Computed values

crystal  space group  theory  DOS within ~0.4 eV of E_F [states/eV per atom]  mixing enthalpy with respect to Cmce SrFeN2 and Cmce SrCoN2 [meV atom⁻¹]
Sr4FeCo3N8  Cm, #8  r2SCAN  0.585  -4.683